Calculated properties

## SnSb2O6 in C2/c, #15
HSE06 results
calculated band gap: 0.33 eV

## manganese molybdenum oxide MnMoO4 in P4/nbm, #125
PBEsol results
remark: not the ground state
largest spin moment on one atom: 4.381 μB
median energy of the optical transitions: 3.938 eV

## SnHfMoS6 in P3m1
HSE06 results
remark: doubtful: it includes the strain energy of another functional's geometry
energy of formation: -0.83 eV/atom

## calcium zirconium nitride CaZrN2 in P4/nmm, #129
HSE06 results
volume: 16.0 Å³/atom

## Cs2MoF5 in P4/mmm
r2SCAN results
net moment: 0.00 μB/atom

## V4SeS3Te4 in Cm, #8
r2SCAN+D3(BJ) results
density of states within about 0.4 eV of the Fermi level: 0.461 states/eV per atom
spin polarisation near the Fermi level: 51.50 %
largest spin moment on one atom: 1.558 μB

## Zr-Fe-Au compound Zr3Fe2Au in P4/mmm, #123
PET-OMat-S (machine-learned potential) results
lowest optical phonon at the zone centre (negative if imaginary): 47.17 cm⁻¹

## VPt3 in I4/mmm, on the lattice of VAg3
r2SCAN results
density of states within about 0.2 eV of the Fermi level: 0.999 states/eV per atom
mean Fermi velocity: 3.223 10⁵ m/s
spin polarisation near the Fermi level: 51.73 %
largest spin moment on one atom: 1.921 μB
orbital moment of the most magnetic element: 0.066 μB
expt.: unstrained VPt3 (phase not stated): ordered moment = 1 μB (for V, 1.7 K, atomically ordered)

## La2CoSiGe in Cm, #8, uniaxial [100] strain of -1.6%
r2SCAN results
longest distance from Ge to its first shell of neighbours: 2.576 Å

## YAsTe in Pnma, +4.5% shear strain between [001] and [100]
PBEsol results
reflectance at 589 nm: 36.95 %
refractive index at 193 nm: 1.337
extinction coefficient at 193 nm: 2.283

## SrPtSn2 in Cmcm
r2SCAN results
energy of formation: -0.81 eV/atom

## ruthenium germanide Ru3Ge in Fm-3m, #225, with the lattice vectors of Fe3Ge
LDA (VWN) results
density of states within about 0.2 eV of the Fermi level: 1.348 states/eV per atom
mean Fermi velocity: 2.452 10⁵ m/s
largest spin moment on one atom: 0.000 μB

## Nb2PdS4 in C2/m
PBEsol results
bulk modulus: 109 GPa

## Hg5S2Se2Te in C2/m, on the lattice of Pb5S2Se2Te
r2SCAN results
remark: doubtful: a control may not isolate what it is meant to, or may not be quite as described
density of states within about 0.2 eV of the Fermi level: 0.162 states/eV per atom

## ordered Mn8Sn0.5Ge0.5 in C2/m, #12
PBEsol results
density of states within about 0.4 eV of the Fermi level: 1.207 states/eV per atom
shear modulus (Hill average): 111.5 GPa
Young's modulus (Hill average): 292.3 GPa
Poisson's ratio (Hill average): 0.311
longitudinal speed of sound in a polycrystal: 6.759 km/s
transverse speed of sound in a polycrystal: 3.538 km/s

## Fe-In compound Fe2In3 in P-3m1, #164, +1% biaxial strain parallel to (0001)
AM05 results
net moment: 0.86 μB/atom

## Ga3PAs2 in C2/m, #12, ordered C2/m structure with 50% unlike-atom pairs
LDA results
density of states within about 0.4 eV of the Fermi level: 0.458 states/eV per atom

## CsKS in Pnma
PET-OMat-S+D3(BJ) (machine-learned potential) results
remark: without LO-TO splitting
top optical phonon: 187 cm-1

## Mn-Pd-Ni compound Mn3PdNi4 in I4/mmm, #139
SevenNet-0 (machine-learned potential) results
remark: doubtful: it relaxed to a cell whose proportions differ from the given one's by over 8%
shear modulus (Hill average): 48.92 GPa
Young's modulus (Hill average): 132.2 GPa
elastic constant C11: 204.4 GPa
elastic constant C12: 123.2 GPa
elastic constant C13: 123.8 GPa
elastic constant C33: 181.4 GPa

## Zr2MnIr2CoAl2 in P-4m2, #115
PBEsol results
remark: doubtful
energy of formation: -0.67 eV/atom

## U-Ru-Ga compound URuGa in P-62m, #189
r2SCAN results
net moment: 0.65 μB/atom

## CuFeBr2I2 in P1, #1, -1% biaxial strain parallel to (001)
PBEsol results
volume: 30.9 Å³/atom

## Mn4GeC2As in P-6m2
r2SCAN results
net moment: 1.14 μB/atom

## ordered MgS0.5Se0.5 in I-42d, #122
PBEsol results
elastic constant C33: 64.70 GPa
elastic constant C44: 25.10 GPa
Poisson's ratio (Hill average): 0.359
longitudinal speed of sound in a polycrystal: 5.244 km/s
transverse speed of sound in a polycrystal: 2.462 km/s
elastic Debye temperature: 284.9 K